Computed values

compound	space group	method	worst-axis ρ0λ [×10⁻¹⁶ Ω m²]
hexagonal Al6PtSi2	P-62m	r2SCAN	23.3
rhombohedral Co2CrTe6	R3	r2SCAN	55.9
monoclinic PdTe2Zr	P2_1/c	r²SCAN+rVV10	312
ZrCoP	P21/m	r2SCAN	53.5